| compound | case | theory | remark | result |
|---|---|---|---|---|
| magnesium-doped Hf0.5Zr0.5O2 in the polar Pca2_1 phase, Mg on 3.12% of cation sites with compensating V_O on 1.56% of O sites | film orientation (111), biaxial strain -3%, one Zr16Hf15MgO63 SQS, switching path: uniform, polar ↔ spacer layer swap | r2SCAN meta-GGA | not checked against measurements | switching barrier 30.9 meV per formula unit; energy of the reversed state relative to the start, with the dopants left in place 28.7 meV per formula unit; spontaneous polarization (half the charge switched along c) 50.0 μC/cm² |
| Zn/Hf co-substituted wurtzite AlN with cation-site fractions of 16.7% Zn and 16.7% Hf | zero external stress, single Al32Zn8Hf8N48 SQS cell, lowest-lying free (unconstrained) switching path found, 48-f.u. cell | r2SCAN+rVV10 | not checked against measurements | switching barrier 73.7 meV per formula unit |
| magnesium-doped HfO2 in the polar Pca2_1 phase, Mg on 3.12% of cation sites with compensating V_O on 1.56% of O sites | (001) layer, -1% biaxial strain, one quasi-random Hf31MgO63 structure, lowest polarization-inversion path found with no constraint on the path, 32 formula units | GGA-PBEsol | not checked against measurements; the path passes a structure below both polar states | switching barrier 29.9 meV per formula unit |
| barium-doped HfO2 in the polar Pca2_1 phase, Ba on 9.38% of cation sites with compensating V_O on 4.69% of O sites | stress-free, one SQS (Hf29Ba3O61), homogeneous switching, polar layers become spacers and spacers become polar | r2SCAN meta-GGA | not checked against measurements; a more distorted form of the stress-free polar phase is lower; includes an atom's hop to another site; another path to the same state is lower | switching barrier 45.9 meV per formula unit |
| Pca2₁ Hf0.5Zr0.5O2 with 6.25% Si on the cation sites | uniform cation-plane-crossing switching path through Pbcm (oxygen crosses), (111) film, ε_biax = 0%, one quasirandom Hf15Zr15Si2O64 cell | r2SCAN meta-GGA | not checked against measurements | switching barrier 199.0 meV per formula unit; energy of the reversed state relative to the start, with the dopants left in place 2.7 meV per formula unit; spontaneous polarization (half the charge switched along c) 82.9 μC/cm² |
| In-doped wurtzite AlN with In on 16.7% of cation sites | ε = +1% (biaxial), (0001) film, Al40In8N48 SQS supercell, collective wurtzite-to-wurtzite inversion via the layered-hexagonal geometry | GGA-PBEsol | not checked against measurements | switching barrier 402.7 meV per formula unit; energy of the reversed state relative to the start, with the dopants left in place 0.2 meV per formula unit; spontaneous polarization (half the charge switched along c) 125.2 μC/cm² |
| Ga-doped wurtzite Al0.67Sc0.33N with Ga on 8.33% of cation sites | (0001) layer, -1% biaxial strain, one quasi-random Al28Sc16Ga4N48 structure, lowest polarization-inversion path found with no constraint on the path, 48 formula units | DFT-LDA | not checked against measurements | switching barrier 73.7 meV per formula unit |
| polar orthorhombic (Pca21) HfO2 with Sr on 3.12% of the cation sites and compensating vacancies on 1.56% of the O sites | (111) film at 0% biaxial strain, one quasi-random Hf31SrO63 cell, lowest unconstrained path found for polarization reversal in 32 formula units | r2SCAN meta-GGA | not checked against measurements | switching barrier 49.7 meV per formula unit |
| chromium-doped Hf0.5Zr0.5O2 in the polar Pca2_1 phase, Cr on 6.25% of cation sites with compensating V_O on 1.56% of O sites | stress-free, one SQS (Hf15Zr15Cr2O63), homogeneous switching, polar layers become spacers and spacers become polar | r2SCAN+rVV10 | not checked against measurements; the band's highest image may be no saddle; another path to the same state is lower | switching barrier 90.9 meV per formula unit |
| Pca2₁ ZrO2 with 6.25% Ge on the cation sites | uniform cation-plane-crossing switching path through Pbcm (oxygen crosses), (111) film, ε_biax = -2%, one quasirandom Zr30Ge2O64 cell | DFT-LDA | not checked against measurements | switching barrier 108.6 meV per formula unit; energy of the reversed state relative to the start, with the dopants left in place -12.5 meV per formula unit; spontaneous polarization (half the charge switched along c) 72.9 μC/cm² |
| polar orthorhombic (Pca21) ZrO2 | coherent (nucleation-free) switching with polar-spacer role reversal, (001) film, 0% biaxial strain | GGA-PBEsol | not checked against measurements | switching barrier 43.7 meV per formula unit; spontaneous polarization (half the charge switched along c) 54.5 μC/cm² |
| Sc-doped wurtzite AlN with Sc on 50% of cation sites | ε = 0% (biaxial), (0001) film, Al24Sc24N48 SQS supercell, collective wurtzite-to-wurtzite inversion via the layered-hexagonal geometry | HSE06 on r2SCAN+rVV10 geometries | not checked against measurements | switching barrier 77.0 meV per formula unit |
| polar orthorhombic (Pca2_1) ZrO2, Gd on 6.25% of cation sites, Si on 3.12% of cation sites, compensating O vacancies on 1.56% of O sites | zero stress, single Zr29Gd2SiO63 SQS, homogeneous polarization switching via Pbcm, O ions crossing the cation planes | HSE06 on r2SCAN+rVV10 geometries | not checked against measurements | switching barrier 152.8 meV per formula unit |
| Gd-doped wurtzite AlN with Gd on 4.17% of cation sites | zero stress, one Al46Gd2N48 SQS supercell, coherent switching path through the planar layered-hexagonal structure | HSE06 on r2SCAN+rVV10 geometries | not checked against measurements | switching barrier 231.9 meV per formula unit |
| Lu-doped wurtzite GaN with Lu on 16.7% of cation sites | ε = -3% (biaxial), (0001) film, Ga40Lu8N48 SQS supercell, collective wurtzite-to-wurtzite inversion via the layered-hexagonal geometry | r2SCAN meta-GGA | not checked against measurements | switching barrier 555.7 meV per formula unit; energy of the reversed state relative to the start, with the dopants left in place 2.5 meV per formula unit; spontaneous polarization (half the charge switched along c) 136.0 μC/cm² |
| Mg-substituted wurtzite GaN, 6.25% on cation sites, with 2.08% of N sites vacant to compensate | zero external stress, single Ga45Mg3N47 SQS cell, lowest-lying free (unconstrained) switching path found, 48-f.u. cell | HSE06 on r2SCAN+rVV10 geometries | not checked against measurements | switching barrier 90.7 meV per formula unit |
| Pca2₁ Hf0.5Zr0.5O2 with 12.5% Ce on the cation sites | stress-free, one SQS (Hf14Zr14Ce4O64), homogeneous switching, polar layers become spacers and spacers become polar | GGA-PBEsol | not checked against measurements; another path to the same state is lower | switching barrier 84.1 meV per formula unit |
| strontium-doped Hf0.5Zr0.5O2 in the polar Pca2_1 phase, Sr on 3.12% of cation sites with compensating V_O on 1.56% of O sites | stress-free, one SQS (Zr16Hf15SrO63), homogeneous switching, polar layers become spacers and spacers become polar | r2SCAN+rVV10 | not checked against measurements | switching barrier 56.9 meV per formula unit; energy of the reversed state relative to the start, with the dopants left in place 20.2 meV per formula unit; spontaneous polarization (half the charge switched along c) 48.9 μC/cm² |
| Mg/Ta co-substituted wurtzite AlN with cation-site fractions of 25% Mg and 12.5% Ta | (0001) layer, +1% biaxial strain, one quasi-random Al30Mg12Ta6N48 structure, lowest polarization-inversion path found with no constraint on the path, 48 formula units | DFT-LDA | not checked against measurements | switching barrier 61.2 meV per formula unit |
| aluminum-doped Hf0.5Zr0.5O2 in the polar Pca2_1 phase, Al on 6.25% of cation sites with compensating V_O on 1.56% of O sites | uniform cation-plane-crossing switching path through Pbcm (oxygen crosses), (111) film, ε_biax = +2%, one quasirandom Hf15Zr15Al2O63 cell | HSE06 on r2SCAN+rVV10 geometries | not checked against measurements | switching barrier 180.3 meV per formula unit |
| Ga-doped wurtzite Al0.83Sc0.17N with Ga on 16.7% of cation sites | zero external stress, single Al32Sc8Ga8N48 SQS cell, lowest-lying free (unconstrained) switching path found, 48-f.u. cell | HSE06 on r2SCAN+rVV10 geometries | not checked against measurements | switching barrier 76.1 meV per formula unit |
| Ge-doped wurtzite Al0.75Sc0.25N with Ge on 18.8% of cation sites and charge-compensating vacancies on 6.25% of cation sites | zero stress, one Al24Sc12Ge9N48 SQS supercell, coherent switching path through the planar layered-hexagonal structure | DFT-LDA | not checked against measurements | switching barrier 120.1 meV per formula unit; energy of the reversed state relative to the start, with the dopants left in place 11.6 meV per formula unit; spontaneous polarization (half the charge switched along c) 109.9 μC/cm² |
| polar orthorhombic (Pca2_1) HfO2, Gd on 3.12% of cation sites, Sc on 3.12% of cation sites, compensating O vacancies on 1.56% of O sites | zero stress, single Hf30GdScO63 SQS, homogeneous polarization switching via Pbcm, O ions crossing the cation planes | GGA-PBEsol | not checked against measurements | switching barrier 164.3 meV per formula unit; energy of the reversed state relative to the start, with the dopants left in place 3.3 meV per formula unit; spontaneous polarization (half the charge switched along c) 67.0 μC/cm² |
| w-ZnO:Mg with Mg at 50% of cation sites, filling adjacent (0001) cation layers successively | Zn24Mg24O48 cell at zero stress, uniform ferroelectric switching through the h-BN-like structure | DFT-LDA | not checked against measurements | switching barrier 33.9 meV per formula unit; energy of the reversed state relative to the start, with the dopants left in place 0.0 meV per formula unit |
| wurtzite AlN with Mg on 4.17% of the cation sites and O on 4.17% of the anion sites | stress-free, one quasi-random Al46Mg2N46O2 cell, uniform polarization reversal through the layered hexagonal structure | GGA-PBEsol | not checked against measurements | switching barrier 171.4 meV per formula unit; energy of the reversed state relative to the start, with the dopants left in place -0.1 meV per formula unit |
| Zn-substituted wurtzite AlN, 18.8% on cation sites, with 6.25% of N sites vacant to compensate | zero stress, one Al39Zn9N45 SQS supercell, coherent switching path through the planar layered-hexagonal structure | r2SCAN+rVV10 | not checked against measurements | switching barrier 174.7 meV per formula unit; energy of the reversed state relative to the start, with the dopants left in place 20.2 meV per formula unit |
| Ca/Ti co-substituted wurtzite GaN with cation-site fractions of 4.17% Ca and 4.17% Ti | zero external stress, single Ga44Ca2Ti2N48 SQS cell, lowest-lying free (unconstrained) switching path found, 48-f.u. cell | HSE06 on r2SCAN+rVV10 geometries | not checked against measurements | switching barrier 98.3 meV per formula unit |
| Zn/Nb co-substituted wurtzite GaN with cation-site fractions of 33.3% Zn and 16.7% Nb | zero stress, one Ga24Zn16Nb8N48 SQS supercell, coherent switching path through the planar layered-hexagonal structure | GGA-PBEsol | not checked against measurements | switching barrier 196.5 meV per formula unit; energy of the reversed state relative to the start, with the dopants left in place -5.4 meV per formula unit; spontaneous polarization (half the charge switched along c) 122.3 μC/cm² |
| Dy-doped wurtzite GaN with Dy on 25% of cation sites | zero external stress, single Ga36Dy12N48 SQS cell, lowest-lying free (unconstrained) switching path found, 48-f.u. cell | r2SCAN meta-GGA | not checked against measurements | switching barrier 85.2 meV per formula unit |
| wurtzite GaN with Gd on 16.7% of the cation sites | (0001) film at +3% biaxial strain, one quasi-random Ga40Gd8N48 cell, lowest unconstrained path found for polarization reversal in 48 formula units | DFT-LDA | not checked against measurements | switching barrier 75.8 meV per formula unit |
| Li/In co-substituted wurtzite ZnO with cation-site fractions of 8.33% Li and 8.33% In | zero external stress, single Zn40Li4In4O48 SQS cell, lowest-lying free (unconstrained) switching path found, 48-f.u. cell | DFT-LDA | not checked against measurements | switching barrier 53.1 meV per formula unit |
| cadmium-doped HfO2 in the polar Pca2_1 phase, Cd on 3.12% of cation sites with compensating V_O on 1.56% of O sites | zero external stress, single Hf31CdO63 SQS cell, lowest-lying free (unconstrained) switching path found, 32-f.u. cell | r2SCAN+rVV10 | not checked against measurements | switching barrier 54.6 meV per formula unit |